Calculated properties

Within r2SCAN+rVV10, a film of stannite Cu$_{2}$CdSnTe$_{4}$(103) on orthorhombic Li$_{2}$PdO$_{2}$(001) is found to have an ideal work of separation of 0.42 J m⁻², a shortest nearest-neighbour distance across the interface of 2.17 Å and a dipole potential step across the interface of 1.11 eV.

Within HSE06 with spin–orbit coupling, In$_{0.1875}$Al$_{0.8125}$As/Al$_{0.375}$Ga$_{0.625}$As$_{0.9375}$Sb$_{0.0625}$ on a (001) AlAs substrate is found to have a conduction band discontinuity ΔE$_{c}$ (positive if higher in Al$_{0.375}$Ga$_{0.625}$As$_{0.9375}$Sb$_{0.0625}$) of 0.092 eV, a valence band discontinuity ΔE$_{v}$ (positive if higher in In$_{0.1875}$Al$_{0.8125}$As) of -0.320 eV, a theoretical band gap of In$_{0.1875}$Al$_{0.8125}$As of 1.870 eV and a theoretical band gap of Al$_{0.375}$Ga$_{0.625}$As$_{0.9375}$Sb$_{0.0625}$ of 1.642 eV.

tetragonal Cu$_{2}$ZnSiTe$_{4}$(001) on a cubic AlSb(110) substrate was studied in r2SCAN+rVV10 with HSE06 band edges, where its valence band discontinuity ΔE$_{v}$ (positive if higher in Cu$_{2}$ZnSiTe$_{4}$) equals 0.10 eV and its conduction band discontinuity ΔE$_{c}$ (positive if higher in Cu$_{2}$ZnSiTe$_{4}$) equals -0.58 eV.

a crystalline Hf/a-Al$_{2}$O$_{3}$ gate stack, interfacial oxygen 4.5 nm⁻² was studied in r2SCAN with HSE06 band edges (remark: a learned potential made the glass; doubtful), where its p-type barrier height equals 4.699 eV.

Within DFT-r2SCAN, a Rh$_{2}$P/Si(110) stack is found to have an interfacial energy of 0.07 J m⁻².

a film of hexagonal Ti$_{2}$AlC(0001) on rhombohedral Ga$_{2}$O$_{3}$(01-12) was studied in r2SCAN+rVV10, where its shortest nearest-neighbour distance across the interface equals 1.97 Å and its dipole potential step across the interface equals 1.07 eV.

a Ti$_{2}$Pd$_{3}$/Ge(001) stack was studied in DFT-r2SCAN, where its interfacial energy equals 0.30 J m⁻².

Within r2SCAN+rVV10 with HSE06 band edges, a film of trigonal TiSe$_{2}$(0001) on cubic BaF$_{2}$(110) (remark: this method failed a lab check: a barrier's change between two metals on one substrate) is found to have an n-type barrier height of 5.89 eV and a p-type barrier height of 2.95 eV.